Crystal, Case, Theory, Remark, Binding energy Eb of the zirconium 3d5/2 level with respect to the vacuum level of the surface without adsorbates (calibrated to one measured line) [eV]
hydroxylated (001) face of monoclinic-phase ZrO2 bearing 7.5 bridging OH groups per square nanometer, "surface Zr atom (bonded to 6 O, and to O of the adsorbate; 1.1 Å below the adsorbate-free surface's top heavy atom) beside the adsorbed product of the step O-H* + Ti(OiPr)4 → O-Ti(OiPr)3* + iPrOH, θ = 0.93 nm⁻²", PBEsol ΔSCF on r2SCAN+rVV10 geometries, "its lab check passed, but had no case like this; its calibration, in a metal, may not carry over; the product may have lower forms; less sure for a transition metal in a compound", 186.13
AlN(0001) with 75% OH and 25% H2O on the top-layer Al sites, "Zr atom (bonded to 4 Cl, and to 3 O of the surface) of intact adsorbed ZrCl4, θ = 1.00 nm⁻²", r2SCAN ΔSCF on r2SCAN+rVV10 geometries, "its lab check passed, but had no case like this; the slab has an unscreened polarization field; the surface is metastable, as it has a lower form; partly dissociated, with a bond stretched by over 18%; the slab's own field lowers the top's lines by roughly 0.55 eV against the substrate's; its calibration, in a metal, may not carry over; a bond of the surface opens; less sure for a transition metal in a compound", 187.17